DFT results

tetragonal Hg₂SSe in I-42d, As_Se defect, 1 of 10 replaced | HSE | ΔE_sub: 1.56 eV
BaV2P2 in I4/mmm, C substituting for P, 1 in 10 | HSE (remark: doubtful: it includes the strain energy of another functional's geometry) | ΔE_sub: 1.83 eV
trigonal Al₈Sc₃La in P3m1, Hf_Sc defect (next to 12 Al, 1 La and 3 Sc), 1 of 9 replaced | r2SCAN-L (remark: doubtful: it includes the strain energy of another functional's geometry) | ΔE_sub: 0.19 eV
ZrSnS2Se2 in C2/m, Te substituting for Se (next to 1 Sn and 2 Zr), 1 in 8 | r2SCAN+D3(BJ) | ΔE_sub: 0.69 eV
rock-salt ZrC in Fm-3m, Na_Zr defect, 1 of 16 replaced | r²SCAN | ΔE_sub: 7.13 eV
tetragonal Mo₄WNb₃ in P4/mmm, vanadium substitutional on W, 1 of 4 replaced | HSE | ΔE_sub: 0.01 eV
Ag2Cu in P3m1, In substituting for Ag (site 6 of 6), 1 in 24 | MACE-MPA-0 (machine-learned potential) | ΔE_sub: -0.21 eV
CaZn2Sb2 in Amm2, P substituting for Sb (8-fold site), 1 in 12 | r²SCAN | ΔE_sub: -0.22 eV
monoclinic In₄PdLa in P2₁/m, Cd_In defect (6-fold site), 1 of 16 replaced | HSE | ΔE_sub: 0.08 eV
trigonal Ti₂NbSi₃C₆ in P3m1, Sc_Ti defect (site 1 of 2), 1 of 6 replaced | r²SCAN | ΔE_sub: 0.33 eV
cubic Mn₄CrW in F-43m, Cu_Cr defect, 1 of 4 replaced | SOGGA11 | ΔE_sub: 0.50 eV
trigonal Sc₂C in P-3m1, Si_C defect, 1 of 9 replaced | DFT-LDA (remark: doubtful: it includes the strain energy of another functional's geometry) | ΔE_sub: 1.58 eV
orthorhombic AlSc₇N₈ in Pmmm, P_N defect (site 1 of 4), 1 of 16 replaced | r²SCAN | ΔE_sub: 3.17 eV
trigonal Yb₃Si₅ in P31m, Sn_Si defect (3-fold site), 1 of 15 replaced | revTPSS (remark: doubtful: it includes the strain energy of another functional's geometry) | ΔE_sub: 0.12 eV
rhombohedral AlTi₃C in R-3m, Br_C defect, 1 of 7 replaced | r2SCAN+SOC (remark: doubtful: it includes the strain energy of another functional's geometry) | ΔE_sub: 5.12 eV
In4P2AsSb in I-4, Ge substituting for As, 1 in 5 | GGA-PBEsol (remark: doubtful) | ΔE_sub: 1.06 eV